First-principles data

Compound & Case & Functional & Remark & Result \\
\hline
InGaZnO4 (amorphous, bare surface) & surface O atom (bonded to Ga and 3 In; 2.9 Å below the adsorbate-free surface's top heavy atom) beside reacted HF (split into F (on In and Zn) and H (on O)), coverage 0.86 per nm² & r2SCAN on r2SCAN+rVV10 geometries & one small patch, and a learned potential made the glass; other products may be lower & O Bader charge (ground state) -1.25 e; Bader charge of O with the core hole (hole charge included) -0.80 e \\
OH-terminated α-cristobalite SiO2(101), 4.9 single SiOH/nm² & reaction O-WF5* + ZnEt2 → O-WEtF4* + ZnEtF (ligand swap with a co-reactant; following O-H* + WF6 → O-WF5* + HF; the grafted W is bonded to one O of the surface), 1.63 nm² cell & r2SCAN+rVV10 & not checked against measurements & ΔE_ads before reaction (negative if bound) -0.75 eV; reaction energy from separated reactants to separated products 0.44 eV; best-site reaction energy including product desorption, from separated reactants to separated products (best of the sites found) 0.33 eV; ΔE_rxn from the separated reactants to the adsorbed products, prior to desorption -1.29 eV; desorption energy E_des (gaseous product) 1.73 eV \\